compound, symmetry, method, net magnetic moment μ [μ_B/atom]
CaPbS2, "P4/mmm, #123", r2SCAN+rVV10, 0.00